First-principles data

Calculations on Sr2P2S6·10H2O (space group P-1) with r2SCAN+rVV10 yield a stiffness matrix element C$_{11}$ of 42.5 GPa, a stiffness matrix element C$_{12}$ of 28.7 GPa, a stiffness matrix element C$_{13}$ of 15.3 GPa, a stiffness matrix element C$_{22}$ of 41.7 GPa, a stiffness matrix element C$_{23}$ of 13.7 GPa and a stiffness matrix element C$_{33}$ of 61.5 GPa.

Calculations on Na2Cu(NO3)4 (space group P21/c) with DFT (r2SCAN) yield a stiffness matrix element C$_{46}$ of 1.3 GPa.

With r2SCAN+rVV10, we obtain for C$_{13}$H$_{20}$Br$_{2}$O$_{5}$ (space group P1) a stiffness matrix element C$_{44}$ of 5.0 GPa, a stiffness matrix element C$_{55}$ of 4.3 GPa, a stiffness matrix element C$_{66}$ of 3.8 GPa, a stiffness matrix element C$_{14}$ of 0.4 GPa, a stiffness matrix element C$_{15}$ of 1.4 GPa and a stiffness matrix element C$_{16}$ of -0.5 GPa.

Calculations on Sm$_{3}$GaO$_{6}$ (space group Cmc2$_{1}$) with DFT (r2SCAN) yield a stiffness matrix element C$_{11}$ of 242 GPa, a stiffness matrix element C$_{12}$ of 84.2 GPa, a stiffness matrix element C$_{13}$ of 95.3 GPa, a stiffness matrix element C$_{22}$ of 233 GPa, a stiffness matrix element C$_{23}$ of 94.9 GPa and a stiffness matrix element C$_{33}$ of 283 GPa.